Calculated properties

Task: estimate the rVV10 result for orthorhombic FeAs2O (space group Pmc21) (-3.6% strain along [100], no Poisson relaxation) (remark: doubtful: two programs disagree under rVV10).
Answer: E(ε) − E(0) 9.988 meV per atom

Q: What does vdW-DF-cx give for trigonal BaScMg2In2 (space group P-3m1)?
A: The DOS within ~0.2 eV of EF is 0.663 states/eV per atom.

Q: What does MS0 give for monoclinic Cu2GaS3 (space group Cm)?
A: The DOS within ~0.4 eV of EF is 0.502 states/eV per atom.

Task: estimate the SevenNet-0 (machine-learned potential) result for orthorhombic TaRu4Al3 (space group Pmmm).
Answer: lowest zone-center optical phonon frequency (negative if imaginary) 59.36 cm^-1

Task: estimate the r²SCAN+rVV10 result for ScRh2Ag (space group P4/mmm).
Answer: average volume per atom 15.5 Å³/atom

Q: What does GGA-PBEsol give for Ba2SH2 (space group P-3m1) (at 8 GPa)?
A: The calculated band gap Eg is 1.76 eV.

Task: estimate the r²SCAN result for orthorhombic LaZn3Si (space group Fmm2).
Answer: average volume per atom 18.7 Å³/atom

Q: What does GGA-PBEsol give for thortveitite (scandium disilicate) (at p = 12 GPa) (remark: without LO-TO splitting)?
A: The highest phonon wavenumber at q = 0 (without LO–TO splitting) is 1186 cm^-1.

Q: What does PET-OMAD-S (machine-learned potential) give for In5As2Sb3 (space group R3m)?
A: The lowest zone-center optical phonon frequency (negative if imaginary) is 26.39 cm^-1, the mean phonon thermal conductivity κph at a temperature of 300 K is 7.986 W m⁻¹ K⁻¹, the lattice thermal conductivity κ⊥ (normal to c) at 300 K is 8.465 W m⁻¹ K⁻¹, the lattice thermal conductivity parallel to c (300 K) is 7.029 W m⁻¹ K⁻¹ and the mean κ_lat of the monoisotopic crystal at T = 300 K is 8.011 W m⁻¹ K⁻¹.

In the lab, AuZn (Pm-3m) shows a formation enthalpy of -46.1 kJ/mol (298 K).
Task: estimate the RPA@r²SCAN result for orthorhombic AuZn (space group Pmma) (remark: doubtful: it includes the strain energy of another functional's geometry).
Answer: formation energy per atom -0.24 eV atom⁻¹

Task: estimate the optB88-vdW result for orthorhombic Fr2Tl3InCl6 (space group Amm2).
Answer: hole effective mass (harmonic mean over directions) 0.730 m_e

Q: What does PET-OMAD-S+D3(BJ) (machine-learned potential) give for monoclinic Ag2HgGeSe3Te (space group Cm) (at p = 1 GPa)?
A: The lowest zone-center optical phonon frequency (negative if imaginary) is 19.14 cm^-1.

Task: estimate the PET-OMat-S (machine-learned potential) result for trigonal Li2SrSe2 (space group P-3m1) (remark: without LO-TO splitting).
Answer: highest phonon wavenumber at q = 0 (without LO–TO splitting) 344 cm^-1

Q: What does GGA-PBEsol give for tetragonal RuAl2 (space group I4/mmm) (uniaxially strained by -2.25% along [110]) (remark: without LO-TO splitting)?
A: The highest phonon wavenumber at q = 0 (without LO–TO splitting) is 450 cm^-1.

As measured, unstrained SrSe (NaCl type, Fm-3m) has a band gap of 3.81 eV (single crystal, 2 K, indirect, X conduction band to Γ valence band).
Q: What does GLLB-SC give for hexagonal strontium selenide (space group P63/mmc) (in the SrTe lattice)?
A: The calculated band gap Eg is 4.30 eV.

Q: What does HISS give for orthorhombic LaYPt2 (space group Amm2)?
A: The DOS within ~0.2 eV of EF is 0.553 states/eV per atom and the average electron speed at the Fermi level is 5.499 10⁵ m/s.